Task: estimate the r2SCAN+rVV10 result for CsNbCl3 [Fd-3m].
Answer: density 3.52 g/cm3, energy above the convex hull of competing phases 293 meV per atom, E_coh 3.89 eV atom⁻¹ and total DOS at the Fermi energy 0.05 per eV per atom

Q: What does r2SCAN+U give for Cr5F12 [C222]?
A: The density is 3.44 g/cm3 and the energy above the convex hull of competing phases is 85 meV per atom.

Task: estimate the DFT (r2SCAN) result for Y3Au7In2 [I4/mmm, tetragonal].
Answer: density 12.57 g/cm3, E_coh 4.17 eV atom⁻¹ and total DOS at the Fermi energy 0.45 per eV per atom

Q: What does DFT (r2SCAN) give for CuUNS [P4/nmm, tetragonal]?
A: The density is 9.29 g/cm3, the energy above the convex hull of competing phases is 49 meV per atom, the E_coh is 5.52 eV atom⁻¹ and the total DOS at the Fermi energy is 0.33 per eV per atom.

Q: What does DFT (r2SCAN) give for Mn4FeSb5 [C2/m, monoclinic]?
A: The density is 6.99 g/cm3, the energy above the convex hull of competing phases is 33 meV per atom, the E_coh is 3.19 eV atom⁻¹ and the total DOS at the Fermi energy is 0.46 per eV per atom.

Q: What does DFT (r2SCAN) give for Ti4Ag [I4/mmm, tetragonal] (nonmagnetic calculation)?
A: The density is 5.79 g/cm3, the E_coh is 4.30 eV atom⁻¹ and the total DOS at the Fermi energy is 1.40 per eV per atom.

Task: estimate the DFT (PBE) result for BaFeF4 [Cmc21, orthorhombic].
Answer: density 4.71 g/cm3, energy above the convex hull of competing phases 44 meV per atom and E_coh 4.80 eV atom⁻¹
As measured, it has a density of 4.74 g/cm³.

Task: estimate the r2SCAN+rVV10 result for CsAgTe [P63/mmc, hexagonal].
Answer: density 5.57 g/cm3, energy above the convex hull of competing phases -31 meV per atom and E_coh 2.92 eV atom⁻¹

Task: estimate the r2SCAN+rVV10 result for LiCuTe2 [Cmc21] (no spin).
Answer: density 5.60 g/cm3, E_coh 3.09 eV atom⁻¹ and total DOS at the Fermi energy 0.07 per eV per atom

Task: estimate the DFT (r2SCAN) result for Rb2FeF5 [P4/mmm].
Answer: density 3.50 g/cm3 and E_coh 4.21 eV atom⁻¹

Task: estimate the DFT (r2SCAN) result for MgOsSi [Fdd2].
Answer: density 9.63 g/cm3 and E_coh 4.96 eV atom⁻¹

Task: estimate the DFT (r2SCAN) result for Fe3RhN [P4/mmm, tetragonal].
Answer: density 7.99 g/cm3, E_coh 4.89 eV atom⁻¹ and total DOS at the Fermi energy 0.447 per eV per atom